First-principles data

crystal	space group	system	experiment	theory	remark	result
SrPtPdZn	R3m, No. 160	-	-	MACE-MPA-0 (machine-learned potential)	-	elastic modulus C44 17.47 GPa; Poisson's ratio (Voigt–Reuss–Hill average) 0.293; longitudinal wave velocity of the polycrystalline aggregate 3.360 km/s; aggregate shear-wave velocity V_S 1.817 km/s; Θ_D (elastic) 214.0 K
IrNiCuAl	F-43m, No. 216	-	-	PBEsol	without LO-TO splitting	ω_max(Γ) 324 cm^-1
Zr2ZnIn	Pmmm, No. 47	-	-	PET-OMAD-S (machine-learned potential)	-	E_f -0.32 eV per atom
PtPdAl2	Fm-3m, No. 225	-	-	r2SCAN-L	-	average DOS within approximately ±0.2 eV of the Fermi level 0.323 states/eV per atom; mean Fermi velocity ⟨v_F⟩ 9.933 10⁵ m/s
Pd9AlIn2	Immm, No. 71	+1.6% isotropic strain within the (001) plane	-	HSE06	-	atomic volume 15.7 A^3/atom
AlCu	P21/m, No. 11	-	AlCu (body-centered orthorhombic): band gap = 0 eV (metallic, no gap)	r2SCAN+SOC	-	calculated energy gap 0.00 eV
TiSn3S6Te2	P3m1, No. 156	-	-	r2SCAN+SOC	doubtful: it includes the strain energy of another functional's geometry	E_f -0.59 eV per atom
Cu2SnS2Se	Cmc21, No. 36	-	-	PET-OMat-S (machine-learned potential)	-	atomic volume 21.6 A^3/atom
YSc2AlN4	R3m, No. 160	-	-	PET-OMAD-S (machine-learned potential)	-	atomic volume 11.2 A^3/atom
Sc2InGa2N5	C2/m, No. 12	at the lattice parameters of Sc2InAl2N5	-	WC	-	calculated direct band gap 1.960 eV
CaPtCN	P4/nmm, No. 129	at the lattice parameters of CaNiCN	-	HISS	-	average DOS within approximately ±0.2 eV of the Fermi level 0.137 states/eV per atom
TiVCo2Bi2	P-4m2, No. 115	-	-	PET-OMat-S (machine-learned potential)	-	atomic volume 18.0 A^3/atom
CaPd2Sn	R-3m, No. 166	+4.5% uniaxial deformation along [1-100]	-	PBEsol	without LO-TO splitting	ω_max(Γ) 234 cm^-1
LuAuSSe	R-3m, No. 166	-	-	r²SCAN	-	lowest zone-center optical phonon frequency (negative if imaginary) -82.39 cm^-1; mean high-frequency relative permittivity 9.409; directionally averaged long-wavelength refractive index 3.067
NbTaAl2	Cmmm	-	-	r²SCAN	-	lowest zone-center optical phonon frequency (negative if imaginary) 100.6 cm^-1
Ga2Si2O7	C2/m	-	-	rev-vdW-DF2	-	conduction-band effective mass 0.38 m_0
TiNbPd2	P4/mmm, No. 123	-	-	HSE06	-	elastic modulus C13 144.7 GPa; elastic modulus C33 294.9 GPa; elastic modulus C44 90.60 GPa; Poisson's ratio (Voigt–Reuss–Hill average) 0.384
InAl5	Pmmm, No. 47	at the lattice parameters of AgAl5	-	LDA	-	average DOS within approximately ±0.2 eV of the Fermi level 0.377 states/eV per atom
HfZrPtS6	P3m1, No. 156	-	-	r2SCAN+D3(BJ)	-	E_f -1.43 eV per atom
MgS	Pmmn, No. 59	-	-	LDA	-	calculated direct band gap 3.239 eV
Ruddlesden-Popper Ba2ZrO4	I4/mmm, No. 139	-1.5% isotropic strain within the (001) plane	-	EV93	-	calculated energy gap 3.47 eV
TaNi6Si4	P-6m2, No. 187	-	-	r2SCAN+rVV10	-	E_f -0.53 eV per atom
LaCu2Ga3	P6/mmm, No. 191	+1.6% isotropic strain within the (10-10) plane	-	HISS	-	atomic volume 17.8 A^3/atom
SrPdSb	P-6m2, No. 187	+1% uniaxial deformation along [1-100]	-	PET-OMAD-S (machine-learned potential)	-	strain energy 0.472 meV/atom; σ_uniaxial (tensile > 0) 0.564 GPa